Simulation summary

Crystal  Space group  Case  Functional  Remark  Result
As₂SeTe₂  R-3m  -  PBEsol+D3(BJ)  without LO-TO splitting  maximum zone-center phonon frequency (no LO-TO splitting) 224 1/cm
BiCa₂MgSb  Cmc2₁  (010)-oriented surface, 8.7 Å film  PET-OMat-S+D3(BJ) (machine-learned potential)  -  surface energy per unit area 0.7 J/m²